Computed values

Within r2SCAN, gamma2-Mn5Al8 [R3m] is found to have a percentage change in lattice constant a for a volume change of 1% of 0.33 and a percent expansion of the c axis for 1% volume expansion of 0.35. Nb3S5 [P1] was studied in r2SCAN + SOC (remark: The undoped crystal's own electrons and holes change the coefficient by 10 μV/K or more up to 10²⁰ per cm³ at 300 K, up to 10²⁰ at 600 K and up to 10²⁰ at 900 K, and the second set's often at heavier doping and lower temperature too. Those values hang on the overlap, and on giving electrons and holes the same relaxation time. r2SCAN can close a real gap. HSE06 gives these bands no gap), where its S (undoped, third-best conducting axis, 300 K) equals -40 μV/K, its S (undoped, third-best conducting axis, 600 K) equals 35 μV/K and its S (undoped, third-best conducting axis, 900 K) equals 53 μV/K. Within r2SCAN+rVV10, Cu2CdSnTeSe3 [Cm] is found to have an rms vibrational amplitude of copper along a single axis at T = 298 K of 0.145 angstrom, an rms vibrational amplitude of cadmium along a single axis at T = 298 K of 0.137 angstrom, an rms vibrational amplitude of tin along a single axis at T = 298 K of 0.109 angstrom, an rms vibrational amplitude of tellurium along a single axis at T = 298 K of 0.115 angstrom and an rms vibrational amplitude of selenium along a single axis at T = 298 K of 0.115 angstrom. Within r2SCAN, SrEr2O4 [Pnma] is found to have an rms vibrational amplitude of strontium along a single axis at T = 0 K of 0.039 angstrom, an rms vibrational amplitude of erbium along a single axis at T = 0 K of 0.029 angstrom and an rms vibrational amplitude of oxygen along a single axis at T = 0 K of 0.056 angstrom. Within r2SCAN, GaNbO4 [C2/m] is found to have a c_v at 298 K of 0.490 J g⁻¹ K⁻¹. Within r2SCAN, LaAg2F8 [I422] (remark: has imaginary modes; may be too low, without LO-TO splitting) is found to have a max. phonon frequency of 562 cm^-1. Ba3MnTa2O9 [P-3m1] was studied in r2SCAN+U and HSE06, where its ε(0) equals 36.6. As measured, it has a static permittivity of 22 (perovskite, ceramic, at 11.4 GHz, annealed in N2). AgMnO2 [C2/m] was studied in r2SCAN+U, where its rms vibrational amplitude of silver along a single axis at T = 0 K equals 0.042 angstrom, its rms vibrational amplitude of manganese along a single axis at T = 0 K equals 0.039 angstrom and its rms vibrational amplitude of oxygen along a single axis at T = 0 K equals 0.054 angstrom. Within r2SCAN+U, CrTiWO6 [P42nm] is found to have an rms vibrational amplitude of chromium along a single axis at T = 0 K of 0.035 angstrom, an rms vibrational amplitude of titanium along a single axis at T = 0 K of 0.040 angstrom, an rms vibrational amplitude of tungsten along a single axis at T = 0 K of 0.027 angstrom and an rms vibrational amplitude of oxygen along a single axis at T = 0 K of 0.052 angstrom. Within r2SCAN, orthorhombic Ca2Ge (at a temperature of 300 K) is found to have a wavenumber below which modes carry 50% of the heat in a polycrystal with 100 nm grains of 64 cm^-1 and a wavenumber below which modes carry 90% of the heat in a polycrystal with 100 nm grains of 154 cm^-1. beta-NaFeO2-type MgSiN2 was studied in r2SCAN, where its electron polaron coupling constant α equals 0.875, its electron polaron binding energy E_p equals 92 meV, its polaron-renormalized electron effective mass equals 0.43 m_e, its Fröhlich α (holes) equals 1.92, its stabilisation energy of the hole polaron equals 206 meV and its polaron-renormalised hole mass equals 2.5 m_e. VOBr [Pmmn] (at a temperature of 300 K) was studied in r2SCAN+U+rVV10, where its frequency ω at which the normalized cumulative κ_L reaches 50% equals 68 cm^-1 and its frequency ω at which the normalized cumulative κ_L reaches 90% equals 334 cm^-1.